First-principles data

Crystal, Space group, Case, Theory, Result
Ba₃V₁.₃Nb₀.₇O₈, R-3m, chemically disordered alloy, r2SCAN, mean separation between nearest-neighbor vanadium and oxygen atoms 1.71 Å; mean separation between nearest-neighbor niobium and oxygen atoms 1.85 Å
MoₓNb₁₋ₓSi₂ (x = 0.238), P6₂22, chemically disordered alloy, r2SCAN, mean separation between nearest-neighbor molybdenum and silicon atoms 2.67 Å; mean separation between nearest-neighbor niobium and silicon atoms 2.69 Å
CdₓZn₁₋ₓSe (x = 0.257), F-43m, chemically disordered alloy, r²SCAN+rVV10, mean separation between nearest-neighbor cadmium and selenium atoms 2.62 Å; mean separation between nearest-neighbor zinc and selenium atoms 2.45 Å
(YₓLu₁₋ₓ)₂O₃ (x = 0.104), Ia-3, chemically disordered alloy, r2SCAN, mean separation between nearest-neighbor yttrium and oxygen atoms 2.27 Å; mean separation between nearest-neighbor lutetium and oxygen atoms 2.23 Å
AlₓB₁₋ₓN (x = 0.867), P6₃mc, chemically disordered alloy, r2SCAN, mean separation between nearest-neighbor aluminum and nitrogen atoms 1.88 Å; mean separation between nearest-neighbor boron and nitrogen atoms 1.67 Å
NbₓMo₁₋ₓPt (x = 0.25), Pmma, chemically disordered alloy, r2SCAN, average NN distance d(Nb–Nb) 2.87 Å; mean separation between nearest-neighbor niobium and molybdenum atoms 2.79 Å; mean separation between nearest-neighbor niobium and platinum atoms 2.81 Å; average NN distance d(Mo–Mo) 2.75 Å; mean separation between nearest-neighbor molybdenum and platinum atoms 2.80 Å
La₃Ir₀.₇₅Ta₀.₂₅O₇, Cmcm, chemically disordered alloy, r2SCAN, mean separation between nearest-neighbor iridium and oxygen atoms 1.99 Å; mean separation between nearest-neighbor tantalum and oxygen atoms 2.00 Å
Ca2Ga0.5Al1.5O5, Ima2, random alloy, r2SCAN, mean separation between nearest-neighbor gallium and oxygen atoms 1.93 Å; mean separation between nearest-neighbor aluminum and oxygen atoms 1.88 Å
YₓZr₁₋ₓB₂ (x = 0.5), P6/mmm, chemically disordered alloy, r2SCAN, mean separation between nearest-neighbor yttrium and boron atoms 2.65 Å; mean separation between nearest-neighbor zirconium and boron atoms 2.61 Å
Cu₃AsS₂.₅Se₁.₅, I-42m, chemically disordered alloy, r2SCAN, mean separation between nearest-neighbor copper and sulfur atoms 2.28 Å; mean separation between nearest-neighbor copper and selenium atoms 2.40 Å; mean separation between nearest-neighbor arsenic and sulfur atoms 2.29 Å; mean separation between nearest-neighbor arsenic and selenium atoms 2.41 Å
(TiₓCr₁₋ₓ)₂GeC (x = 0.25), P6₃/mmc, chemically disordered alloy, r2SCAN, mean separation between nearest-neighbor titanium and carbon atoms 2.11 Å; mean separation between nearest-neighbor chromium and carbon atoms 2.03 Å
YVₓAs₁₋ₓO₄ (x = 0.5), I4₁/amd, chemically disordered alloy, r2SCAN, mean separation between nearest-neighbor vanadium and oxygen atoms 1.71 Å; mean separation between nearest-neighbor arsenic and oxygen atoms 1.69 Å
Al0.75Pd0.25F3, R-3c, random alloy, r2SCAN, mean separation between nearest-neighbor aluminum and fluorine atoms 1.81 Å; mean separation between nearest-neighbor palladium and fluorine atoms 2.01 Å
SnₓTi₁₋ₓO₂ (x = 0.881), P4₂/mnm, chemically disordered alloy, r2SCAN, mean separation between nearest-neighbor tin and oxygen atoms 2.06 Å; mean separation between nearest-neighbor titanium and oxygen atoms 1.98 Å
Cu₂Zn₀.₂₅Fe₀.₇₅SnS₄, I-42m, chemically disordered alloy, r2SCAN, mean separation between nearest-neighbor zinc and sulfur atoms 2.34 Å; mean separation between nearest-neighbor iron and sulfur atoms 2.31 Å
Sn0.756Ca0.244Te, Fm-3m, random alloy, r²SCAN+rVV10, mean separation between nearest-neighbor tin and tellurium atoms 3.18 Å; mean separation between nearest-neighbor calcium and tellurium atoms 3.17 Å
Ca₂Ge₀.₇₅Si₀.₂₅O₄, Pnma, chemically disordered alloy, r2SCAN, mean separation between nearest-neighbor germanium and oxygen atoms 1.77 Å; mean separation between nearest-neighbor silicon and oxygen atoms 1.65 Å
V₃Ge₀.₅As₀.₅, Pm-3n, chemically disordered alloy, r2SCAN, mean separation between nearest-neighbor vanadium and germanium atoms 2.64 Å; mean separation between nearest-neighbor vanadium and arsenic atoms 2.64 Å
LaV0.25Y0.75O3, P21/c, random alloy, r²SCAN+U, mean separation between nearest-neighbor vanadium and oxygen atoms 2.08 Å; mean separation between nearest-neighbor yttrium and oxygen atoms 2.25 Å
V0.25Ti0.75N, Fm-3m, random alloy, r2SCAN, mean separation between nearest-neighbor vanadium and nitrogen atoms 2.11 Å; mean separation between nearest-neighbor titanium and nitrogen atoms 2.11 Å
Ti3Ga0.25Ge0.75C2, P63/mmc, random alloy, r2SCAN, mean separation between nearest-neighbor titanium and gallium atoms 2.77 Å; mean separation between nearest-neighbor titanium and germanium atoms 2.76 Å; average NN distance d(Ga–Ga) 3.05 Å; mean separation between nearest-neighbor gallium and germanium atoms 3.06 Å; average NN distance d(Ge–Ge) 3.11 Å
AgInₓAl₁₋ₓTe₂ (x = 0.35), I-42d, chemically disordered alloy, r²SCAN+rVV10, mean separation between nearest-neighbor indium and tellurium atoms 2.79 Å; mean separation between nearest-neighbor aluminum and tellurium atoms 2.63 Å
B0.969Ga0.031N, F-43m, random alloy, r2SCAN, mean separation between nearest-neighbor boron and nitrogen atoms 1.57 Å; mean separation between nearest-neighbor gallium and nitrogen atoms 1.80 Å
Cu3VAsO8, P-1, random alloy, r2SCAN, mean separation between nearest-neighbor vanadium and oxygen atoms 1.72 Å; mean separation between nearest-neighbor arsenic and oxygen atoms 1.70 Å